Compound; Case; Theory; Remark; Result
amorphous In-Ga-Zn oxide (In:Ga:Zn = 3:1:2); "Zn atom (bonded to 4 O; 1.97 Å from the defect) at an O vacancy (charge +2; the missing O was bonded to 1 In, 1 Ga and 2 Zn; nearest metals Zn at 2.0 Å, Zn at 2.3 Å, In at 2.6 Å, Ga at 2.6 Å and In at 3.3 Å)"; r²SCAN; "such values missed their lab check; a learned potential made the glass"; "electric quadrupole interaction constant C_Q(⁶⁷Zn) 14.9 MHz; quadrupolar asymmetry parameter ηQ 0.80"
BBB* → B2* + B* on Mo(321); -; rev-vdW-DF2; -; "breaking B–B bond length in the transition state 2.39 Å; magnitude of the imaginary frequency at the transition state in the rigid-slab approximation 182 cm-1; net Bader charge on the adsorbate in the activated complex -1.73 e; ZPE correction to Ea,fwd -0.07 eV"
the Σ3 (110) twist grain boundary in diamond-cubic Ge; -; HSE06; from thin grains and few k-points, so it can be tenths of an eV off; "computed gap energy Eg 0.69 eV; EHO − E_VBM(bulk) -0.08 eV; E_LUL − E_CBM,bulk -0.10 eV"
LaF3 (0001) surface; reaction La* + F* + CH3OH(g) → La(OCH3)* + HF(g) at a top La atom (originally bonded to 9 F), 1.33 nm² slab cell; ωB97M-V//r²SCAN+rVV10; not checked against measurements; energy of reaction for ligand uptake 0.52 eV
zincblende Si0.5Ge0.5; B–vacancy complex (B_Si–V_Si), an ordered alloy, charge -1, spin 1, about Cs symmetry, nucleus: Ge with 3 Si at 2.42 Å, with the most spin; r²SCAN on HSE06 geometries; the isotropic part lacks core polarization; "isotropic component of the germanium-73 hyperfine tensor -102 MHz; ⁷³Ge axial hyperfine parameter b (defined by A∥ = a + 2b) -6.92 MHz"
a free-standing (0001) film of 10 cation layers cut from wurtzite (P63mc) AlN; 2×2 cell, with 3 × (OH⁻ added on the positive face and H⁺ added on the negative face) per 33 Å² cell; r²SCAN+rVV10; "not checked against measurements; sensitive to the arrangement of H; the k-mesh can miss a band edge"; "depth of the bulk conduction band minimum below the vacuum level of the positive polar face 1.52 eV; bulk-referenced electron affinity (negative polarization face) -1.22 eV"
the aqueous equilibrium [Mg(H2O)6]²⁺ + C2H6O7P2²⁻ ⇌ [Mg(C2H6O7P2)(H2O)4] + 2 H2O; ligand, in any protonation state: 1-hydroxyethane-1,1-diphosphonate; r²SCAN-D4/SMD//B3LYP-D4 with no outer waters; "the same calculation in ωB97M-V/SMD missed its lab check; the method's mean absolute error on like measurements is 8.8 log units"; lg K for complex formation at 25 °C 12.3
amorphous SiO2 with OH (rearranged, 5.5 HCl adsorbed per nm²); reaction HCl(g) → HCl(surface, split or whole), 1.45 nm² slab cell; RPA@PBEsol//r²SCAN+rVV10; "not checked against measurements; a rebuilt layer, which a real surface needn't reach; one patch of a glass that a learned potential made"; mean energy change of the reaction on going from zero to this coverage -0.26 eV
gaseous TaF5(NHMe2); name: (dimethylamine)pentafluorotantalum; ωB97M-V//ωB97X-D3(BJ); -; "N 2p component of the MO emptied upon vertical ionization 52 %; H 1s component of the MO emptied upon vertical ionization 19 %; C 2p component of the MO emptied upon vertical ionization 12 %; F 2p component of the MO emptied upon vertical ionization 9 %; RMS radius of the orbital vacated by vertical ionization 1.8 Å"
otherwise H-covered Si(111); reaction BH3(g) → BH2* + H* (dissociative adsorption) at two neighbouring top atoms (bare Si and bare Si), 1.15 nm² cell; rev-vdW-DF2//r²SCAN+rVV10; not checked against measurements; "ΔE_ads before reaction (negative if bound) -1.45 eV; energy change on going from the separated reactants to the product -2.33 eV"
interstitial oxygen in an m-HfO2(010) stack contacted on both sides by Pt(111) electrodes; in monoclinic HfO2, 9.6 Å from the outermost electrode plane at interface 2, 9.4×10¹³ cm⁻²; LAK; "one site in one model; a lone defect's would differ; includes a false magnetism of the electrode; far spins add noise; only one void was searched; not checked against measurements"; formation energy with the electron reservoir at the electrode Fermi level and O2 molecules as the atomic reservoir 0.73 eV
bare Pt(111) slab; "O atom (in O3Ru; bonded to Ru, and to Pt of the surface; one of 2 alike) of the adsorbed product of the step RuO4 → RuO3* + O*, at a coverage of 0.94/nm²"; PBEsol ΔSCF on r²SCAN+rVV10 geometries; "not checked against measurements; the program warned about the relaxation's electronic state; the product may have lower forms"; ΔBE(O 1s) vs. O bonded to Ru in RuO4(g) (adsorbate-free surface work function Φ added) -3.49 eV
(31-42) twin boundary in hcp Ru; -; RPBE; the same calculation in r2SCAN missed its lab check; interfacial energy of the grain boundary 1.883 J m⁻²
gaseous Rh(cyclo[C(CH2)CHCHCHCH])(chd); chd: 1,3-cyclohexadiene; ωB97M-V//ωB97X-D3(BJ); -; multiplicity of the electronic ground state 2
bare Co(0001); "reaction Ru(EtCp)2 → C14H17Ru* + H* (by C-H scission; Ru(EtCp)2 = bis(ethylcyclopentadienyl)ruthenium) at a full inhibitor layer of ethanol (bound by EtOH → C2H5O* + ½ H2; 5.4 per nm²), less one molecule per cell,, 1.47 nm² cell"; r²SCAN+rVV10; "not checked against measurements; the reference layer relaxed to a lower form"; reaction energy before product desorption, relative to the separated reactants -0.07 eV
Cu native-oxide surrogate, Cu2O(100) with 5.6 bridging OH per square nanometer; "reaction RuCp2 → C10H9Ru* + H* (by C-H scission; RuCp2 = bis(cyclopentadienyl)ruthenium), in-plane cell area 1.43 nm²"; rev-vdW-DF2//r²SCAN+rVV10; not checked against measurements; adsorbed-product state energy with respect to the isolated reactants (with annealing of the surface) -0.68 eV